Simulation summary

SevenNet-0 (machine-learned potential) predicts that tetragonal BaCe₄Y₄ (I4/mmm, #139) (remark: doubtful: it relaxed to a cell whose proportions differ from the given one's by over 8%) has a c11 of 38.82 GPa, a c12 of 22.12 GPa, a c13 of 25.33 GPa, a c33 of 45.51 GPa and a c44 of 4.67 GPa.
SevenNet-l3i5 (machine-learned potential) gives MgInSnP (P4mm) a c11 of 43.35 GPa, a c12 of 29.83 GPa, a c13 of 15.18 GPa, a c33 of 22.85 GPa and a c44 of -14.01 GPa.
r2SCAN predicts that tetragonal InAgSe₂ (P4̄2₁m, #113) (same cell size and shape as YAgSe₂) has a c11 of 64.06 GPa, a c12 of 40.34 GPa, a c13 of 40.68 GPa, a c33 of 58.97 GPa and a c44 of -12.68 GPa.
r2SCAN gives rocksalt indium(III) arsenide (remark: doubtful) a c11 of 149.3 GPa.
EAM (force field) predicts that tetragonal Ti₃Co₄Al (P4/mmm, #123) has a c11 of 195.6 GPa, a c12 of 39.73 GPa, a c13 of 121.5 GPa, a c33 of 117.7 GPa and a c44 of 75.76 GPa.
PBEsol gives cubic InAlS₃ (Pm3̄m, #221) a c11 of 97.10 GPa, a c12 of 54.95 GPa and a c44 of -10.08 GPa.
MACE-MPA-0 (machine-learned potential) predicts that HgPb4Se5 (R-3m) has a c11 of -27.74 GPa, a c12 of 130.0 GPa, a c13 of 36.38 GPa, a c33 of 65.40 GPa and a c44 of -119.9 GPa.
SevenNet-l3i5 (machine-learned potential) gives tetragonal TaV₅C₄ (P4/m, #83) a c11 of 292.6 GPa, a c12 of 219.0 GPa, a c13 of 129.7 GPa, a c33 of 354.6 GPa and a c44 of -62.10 GPa.
SevenNet-0 (machine-learned potential) predicts that tetragonal Au₆InSb (I4/mmm, #139) has a c11 of 85.66 GPa, a c12 of 77.48 GPa, a c13 of 81.72 GPa, a c33 of 185.2 GPa and a c44 of -12.86 GPa.
PET-OMat-S (machine-learned potential) gives tetragonal InSnSb (I4mm, #107) a c11 of 27.21 GPa, a c12 of 32.97 GPa, a c13 of 26.92 GPa, a c33 of 48.19 GPa and a c44 of 7.96 GPa.
SevenNet-0 (machine-learned potential) predicts that cubic FeCu₂Ga (Fm3̄m, #225) (at p = 6 GPa) has a c11 of 136.3 GPa, a c12 of 155.6 GPa and a c44 of 68.44 GPa.
PBEsol predicts that CoAgSb6 (R-3) (remark: doubtful: the cell is unstable against strain in DFT) has a c11 of 69.21 GPa, a c12 of 99.41 GPa, a c13 of 52.34 GPa, a c33 of 87.42 GPa and a c44 of 23.70 GPa.
LDA gives rhombohedral AuAgO₂ (R3̄m, #166) (remark: doubtful: the cell is unstable against strain in DFT) a c11 of 149.8 GPa, a c12 of 147.6 GPa, a c13 of 130.6 GPa, a c33 of 260.2 GPa and a c44 of 5.87 GPa.
MACE-MPA-0 (machine-learned potential) predicts that cubic ReFeCoGe (F4̄3m, #216) has a c11 of 182.7 GPa, a c12 of 271.6 GPa and a c44 of 65.14 GPa.
SevenNet-0 (machine-learned potential) gives trigonal CaB₂O₃F₂ (P31m, #157) (same cell size and shape as SrB₂O₃F₂) a c11 of 170.9 GPa, a c12 of 57.07 GPa, a c13 of -8.96 GPa, a c33 of 77.53 GPa and a c44 of -38.21 GPa.
PBEsol predicts that double perovskite MgLa₂GeO₆ (remark: doubtful: the cell is unstable against strain in DFT) has a c11 of 247.2 GPa, a c12 of 149.0 GPa, a c13 of 93.05 GPa, a c33 of 305.1 GPa and a c44 of 35.34 GPa.
PET-OMat-S (machine-learned potential) gives Ba2RuAu (R3m) a c11 of 62.89 GPa, a c12 of 38.36 GPa, a c13 of 2.46 GPa, a c33 of 7.30 GPa and a c44 of -1.31 GPa.
r2SCAN gives trigonal AgIrS₂ (P3̄m1, #164) (same cell size and shape as NaIrS₂) a c11 of 173.5 GPa, a c12 of 72.10 GPa, a c13 of 71.23 GPa, a c33 of 98.48 GPa and a c44 of -5.35 GPa.
PET-OMat-S (machine-learned potential) gives Au4InSn2Sb (I4/mmm) a c11 of 102.2 GPa, a c12 of 34.58 GPa, a c13 of 33.02 GPa, a c33 of 105.1 GPa and a c44 of -1.61 GPa.
PBEsol gives Na2CAs2 (I4/mmm) (remark: doubtful: the cell is unstable against strain in DFT) a c11 of 39.49 GPa, a c12 of 8.04 GPa, a c13 of 5.42 GPa, a c33 of 2.44 GPa and a c44 of -10.34 GPa.
PBEsol predicts that tetragonal Fe₂PtB₂ (P4/mbm, #127) has a c11 of 411.2 GPa, a c12 of 194.2 GPa, a c13 of 216.6 GPa, a c33 of 301.6 GPa, a c44 of 147.7 GPa and a Poisson's ratio ν_H in the Hill approximation of 0.335.
MACE-MPA-0 (machine-learned potential) predicts that tetragonal Sc₃O₄Br (P4/mmm, #123) (same cell size and shape as Lu₃O₄Br) has a c11 of 185.2 GPa, a c12 of 66.13 GPa, a c13 of -8.19 GPa, a c33 of 104.7 GPa and a c44 of -33.75 GPa.
SevenNet-l3i5 (machine-learned potential) predicts that trigonal barium titanium trisulfide (BaTiS₃) (P3m1, #156) has a c11 of 41.61 GPa, a c12 of 66.08 GPa, a c13 of 33.33 GPa, a c33 of 41.34 GPa and a c44 of 27.50 GPa.
HSE06 predicts that FePt3Zn2 (P4/mmm) (remark: doubtful: the cell is unstable against strain in DFT) has a c11 of 166.2 GPa, a c12 of 234.9 GPa, a c13 of 139.9 GPa, a c33 of 325.8 GPa and a c44 of 79.53 GPa.
PET-OMat-S (machine-learned potential) gives hexagonal Os₆BSi₂ (P6̄2m, #189) (remark: doubtful: the cell is unstable against strain in DFT) a c11 of 266.0 GPa, a c12 of 467.1 GPa, a c13 of 198.4 GPa, a c33 of 568.7 GPa and a c44 of 120.9 GPa.
PET-OMat-S (machine-learned potential) predicts that trigonal Ag₃Sn₄ (P3̄m1, #164) has a c11 of 51.00 GPa, a c12 of 59.38 GPa, a c13 of 47.19 GPa, a c33 of 67.15 GPa and a c44 of 16.67 GPa.
SevenNet-l3i5 (machine-learned potential) predicts that trigonal InCuTiCl₆ (P312, #149) (remark: doubtful: the cell is unstable against strain in DFT) has a c11 of 27.78 GPa, a c12 of 24.22 GPa, a c13 of 11.21 GPa, a c33 of 18.22 GPa and a c44 of 3.82 GPa.
PET-OMAD-S (machine-learned potential) gives WTi4C5 (R3m) a c11 of 134.6 GPa, a c12 of 368.9 GPa, a c13 of 48.44 GPa, a c33 of 300.4 GPa and a c44 of 52.54 GPa.
PBEsol predicts that trigonal ZrMoSi₂C₄ (P3m1, #156) (remark: doubtful: the cell is unstable against strain in DFT) has a c11 of 311.0 GPa, a c12 of 123.6 GPa, a c13 of 124.7 GPa, a c33 of 354.3 GPa and a c44 of -30.82 GPa.
PET-OMat-S (machine-learned potential) gives WTe2F (R-3m) a c11 of 84.86 GPa, a c12 of 27.19 GPa, a c13 of 63.08 GPa, a c33 of 254.5 GPa and a c44 of -15.46 GPa.
SevenNet-0 (machine-learned potential) gives Zr4Ru (R-3m) (remark: doubtful: it relaxed to a cell whose proportions differ from the given one's by over 8%) a c11 of 112.1 GPa, a c12 of 104.1 GPa, a c13 of 76.38 GPa, a c33 of 133.9 GPa and a c44 of 5.21 GPa.
PBEsol predicts that tetragonal Ag₂BrI (P4/mmm, #123) (same cell size and shape as Na₂BrI) has a c11 of 26.80 GPa, a c12 of 6.34 GPa, a c13 of 17.26 GPa, a c33 of 14.35 GPa and a c44 of 9.60 GPa.